PtAl₂ [Fm-3m], B bound to the Pt vacancy | r2SCAN+rVV10 on rescaled r2SCAN geometries (remark: not checked against measurements; the lowest interstitial has a host atom off its site, which may take a high barrier to reach; in the undisturbed crystal it would dissolve less, bind to vacancies much more strongly and perhaps move faster) | log10 of the vacancy concentration per host atom required to trap 50% of the B at 100 °C -34.4 | log10 of the vacancy concentration per host atom required to trap 50% of the B at 400 °C -18.9 | log10 of the vacancy concentration per host atom required to trap 50% of the B at 800 °C -11.8
amorphous In-Zn oxide (In:Zn = 1:5), Zn atom (bonded to 4 O at 1.89 to 2.06 Å), defect-free, quenched sample 4 | HSE06 on r2SCAN geometries (remark: such values missed their lab check; a learned potential made the glass) | ⁶⁷Zn NQCC (C_Q) 31.8 MHz
CuI* on Al-terminated θ-CuAl₂(001) with 21.9 Cu* per nm² already present, in-plane cell area 1.46 nm² | optB88-vdW//rev-vdW-DF2 (remark: the same calculation in rev-vdW-DF2 missed its lab check on clean surfaces; the surface itself rearranges; the layer rearranges into a lower form than its reference; an adsorbed state may be short-lived; it may split as it lands; the layer has a lower arrangement that the search missed; the layer is metastable) | E_ads (negative if bound) -3.22 eV
rearranged form of amorphous Al2O3 with F, then modified (O replaced by 2 F: 1.8 per nm²), recoil ejection of AlF from the surface, kick along the outward surface normal applied to AlF as a unit, 1 Al-O and 3 Al-F surface bonds, Al 1.46 Å beneath the topmost atom, 1.11 nm² supercell, T = 0 K | r²SCAN (remark: not checked against measurements; a learned potential made the glass) | frozen-geometry removal energy E_rem of neutral AlF 12.53 eV
vacuum-separated Hf₀.₅Zr₀.₅O₂ (112) slab containing 8 cation planes and constructed from the tetragonal structure (space group P42/nmc), cations ordered in alternating Hf and Zr planes, 1 HCl added to each face of the 37 Å² surface cell, Miller indices for a 3.6 × 3.6 × 5.2 Å cell | r2SCAN+rVV10 (remark: not checked against measurements; it may have no barrier to the lower form; sensitive to the arrangement of H; only metastable) | vertical distance from cation layer 7 to cation layer 8, counted from the face where the vacuum level is higher 1.684 Å
α-Ga₂O₃ (R-3c) doped with Ce on 1.56% of the Ga sites (6.5×10²⁰ cm⁻³), periodically doped with neutral impurities, r2SCAN cell parameters from before doping | r²SCAN (remark: not checked against measurements; dopant states pin the Fermi level, so the carrier count is an estimate) | shift of the Fermi level relative to the conduction band edge due to spin-orbit coupling (rigid-band undoped host, same electron count) 0.000 eV
amorphous gallium zinc oxide with an atomic Ga:Zn ratio of 5:1, nearest metal to an H on metal at an O vacancy holding one H (charge +1) | LAK ΔSCF on r2SCAN geometries (remark: not checked against measurements; a learned potential made the glass; some sites include a lasting rearrangement of the glass) | Ga 2p XPS BE shift variability between sites where the probed atom is Ga (1 SD, n = 24) 0.30 eV
interstitial H atom close to the interface of amorphous HfO₂ with single-layer WS₂, 0.4 Å deep on the ML WS₂ side of interface 1, +1 charge state bonded to 1 O, -1 charge state bonded to 1 Hf | HSE06+D3(BJ) (remark: one site in one model; this method missed its lab check) | Fermi-contact term A_iso for W-183, atom of highest spin density, q = 0 37.9 MHz
diamond cubic Si [Fd-3m], Li interstitial paired with Sn on a lattice site, charge +1, C2v symmetry, atom: the defect's Li, with 9 Si and 1 Sn as neighbours | r²SCAN | single-atom spring constant k_max along the stiffest direction with all other atoms clamped 4.29 eV/Å² | self-force constant along the middle principal axis with the rest of the lattice frozen 3.89 eV/Å² | self-force constant along the softest principal axis with the rest of the lattice frozen 3.68 eV/Å²
gas-phase ligand exchange Sc(Me-amd)Cp2 + SiH3N(CH3)2 → Sc(N(CH3)2)Cp2 + SiH3N(C(CH3)(NCH3))(CH3), Me-amd: N,N'-dimethylacetamidinate | PW6B95-D3(BJ)//ωB97X-D3(BJ) (remark: not checked against measurements) | relative enthalpy ΔH of the singlet TS in step 2 of 2 at 298 K (separated reactants as zero) 50.0 kJ mol⁻¹
hydroxylated (101) face of α-cristobalite SiO₂ with 4.9 OH nm⁻² present as single silanols, band of the bend of OH bonded to Si (mixed with the antisymmetric Si-O stretch of O bonded to two Si; the higher in wavenumber of 2 such; one mode per cell) at the reacting site after the step O-SiMe3* + SiH(NMe2)3 → O-SiH(NMe2)2* + SiMe3(NMe2) (earlier: SiMe3(NMe2) binds at O-H and loses NMe2 as HNMe2), in-plane cell area of 1.6 nm² | r2SCAN+rVV10 (remark: such values missed their lab check in r2SCAN+rVV10; the product may have lower forms) | vibrational frequency in the harmonic approximation 1081 cm-1
F-43m phase of InAs with Sn-for-As substitution at 6.25% of the As positions (doping level 1.1×10²¹ cm⁻³), without spin-orbit coupling, r2SCAN+rVV10 cell size and shape kept as before doping, periodically spaced neutral dopants | TASK on r2SCAN geometries (remark: not checked against measurements) | unfolded spectral weight at the Fermi level 57 % | proportion of the band's wavefunction weight on Sn sites at E = EF 19 % | replaced-atom character of the undoped band at the Fermi surface 4.6 %
Be and Sn co-doped wurtzite GaN (8.33% and 8.33% of cation sites, respectively), no applied stress, one quasirandom Ga₄₀Be₄Sn₄N₄₈ supercell, single-domain homogeneous reversal by way of the h-BN-type structure | GGA-PBEsol (remark: not checked against measurements) | transition-state energy for polarization switching, relative to the initial polar state 409.5 meV per formula unit | end-point energy difference of the switching path (final minus initial) at fixed dopant arrangement 0.0 meV per formula unit | c-axis spontaneous polarization, half the polarization change on switching 133.4 μC cm⁻²
the gas-phase oxygen transfer Ru(CO)3 + N2O → RuO(CO)3 + N2 | r2SCAN-D4//ωB97X-D3(BJ) (remark: the same calculation in ωB97M-V missed its lab check on transition metals' reaction enthalpies) | enthalpy change from reactants to products at 298 K -254.6 kJ mol⁻¹
ZrN [Fm-3m], under equibiaxial tensile strain in the (110) plane, relaxed along the normal | r²SCAN (remark: past the first instability in r2SCAN) | mean in-plane Cauchy stress at a biaxial strain of 10% 36.7 GPa | mean in-plane Cauchy stress at a biaxial strain of 12% 41.0 GPa | mean in-plane Cauchy stress at a biaxial strain of 14% 44.4 GPa | mean in-plane Cauchy stress at a biaxial strain of 16% 47.0 GPa | mean in-plane Cauchy stress at a biaxial strain of 18% 48.9 GPa | mean in-plane Cauchy stress at a biaxial strain of 20% 50.1 GPa
amorphous indium zinc oxide with an atomic In:Zn ratio of 1:2, O atom (bonded to 4 Zn; to 1 In and 3 Zn without the defect; 3.32 Å from the defect) at an O vacancy with one H 3.9 Å away (charge -1; as H on metal; the missing O was bonded to 1 In and 3 Zn; the metals nearest to the vacant site are In at 1.7 Å, Zn at 1.8 Å, In at 2.4 Å, In at 2.5 Å and Zn at 3.2 Å) | r²SCAN (remark: not checked against measurements; a learned potential made the glass; it may ionize in a larger cell; metals trap two of the electrons, and in HSE06 such forms are almost never as stable as charge +1; includes a lasting rearrangement of the glass; without the cell's charged background, about 0.2 eV higher per unit of positive charge; with the core hole its sign may differ) | initial-state O 1s core-level binding energy shift relative to the O average in the defect-free film -0.10 eV | initial-state O 1s core-level binding energy shift relative to the same atom in the defect-free structure 0.15 eV
NbP [I4₁md], NbAs-type, uniaxial tension along [001], other stress components relaxed | r²SCAN | true stress at 15% elongation 24.7 GPa | true stress at 17.5% elongation 27.6 GPa | true stress at 20% elongation 30.2 GPa | true stress at 22.5% elongation 32.4 GPa | true stress at 25% elongation 34.2 GPa | true stress at 27.5% elongation 35.5 GPa
α-GaN, substitutional Sc impurity at the Ga site paired with a substitutional Mn impurity at the Ga site, charge +2, spin 1, about Cs symmetry, nucleus: Sc with 4 N at 2.04 to 2.14 Å, part of the defect, 3.18 Å from the atom with the most spin | r2SCAN on HSE06 geometries (remark: transition-metal guests' couplings missed their lab check) | ⁴⁵Sc isotropic hfc constant 9.80 MHz | (A∥ − a_iso)/2 for the ⁴⁵Sc nucleus 0.84 MHz
zinc-blende InP [F-43m], Cu on In's site | HSE (remark: this method missed its lab check on levels) | ZPL energy for electron capture by the -1 charge state 0.74 eV | Franck–Condon relaxation energy on electron trapping by the -1 charge state 0.14 eV | average phonon energy ⟨ħω⟩ for electron trapping at a defect of charge -1 25 meV | lower bound on the HR factor for electron capture at charge -1 5.8 | classical ΔEb for nonradiative electron capture at charge -1 0.61 eV | emission maximum assuming radiative electron capture by a center of charge -1 0.60 eV
grain-boundary diffusion of S in the Σ9 (114)[1-10] symmetric tilt boundary of bcc Mo | r²SCAN (remark: this method missed its lab check; may depend on the cell's width) | activation energy for migration of the S interstitial or interstitialcy along [22-1] 3.12 eV
a-In–Ga–Zn–O with cation ratio In:Ga:Zn = 1:3:6, Zn atom (bonded to 5 O at 1.97 to 2.40 Å), pristine, quenched model 5 | HSE06 on r2SCAN geometries (remark: such values missed their lab check; a learned potential made the glass) | ⁶⁷Zn NQCC (C_Q) 12.4 MHz
hydroxylated monoclinic HfO₂(-111) surface (2.3 terminal OH/nm², 2.3 bridging OH/nm²), B atom (bonded to 3 C, and to O of the surface) of intact adsorbed BMe3, θ = 0.76 nm⁻² | HSE06 ΔSCF on r2SCAN+rVV10 geometries (remark: its lab check passed, but had no case like this) | B 1s binding energy (referenced to the vacuum level of the adsorbate-free surface, calibrated to one measured line) 193.40 eV
(000-1) face of 4H-SiC with one H on each top C atom, after adsorbing 24.4 O atoms per nm², removal of one surface atom as CO2(g), surface area of 0.98 nm² per cell | RPBE//r2SCAN+rVV10 (remark: not checked against measurements; a rebuilt layer, which a real surface needn't reach; an upper bound; on the hexagonally stacked one of this polytype's two terraces) | lowest removal energy found among the sites, with any ligands supplied by the surface 4.24 eV
amorphous gallium zinc oxide with an atomic Ga:Zn ratio of 1:1, Zn atom (bonded to 4 O; to 5 O without the defect; 2.39 Å from the defect) at an O vacancy holding one H (charge -1; as H on metal; the missing O was bonded to 2 Ga and 2 Zn; nearest metals Ga at 1.1 Å, Ga at 1.7 Å, Zn at 2.3 Å, Zn at 2.4 Å and Zn at 3.5 Å) | r²SCAN (remark: not checked against measurements; a learned potential made the glass; metals trap two of the electrons; without the cell's charged background, about 0.2 eV higher per unit of positive charge; with the core hole its sign may differ) | initial-state Zn 1s core-level binding energy shift relative to the Zn average in the defect-free film 0.13 eV | initial-state Zn 1s core-level binding energy shift relative to the same atom in the defect-free structure 0.35 eV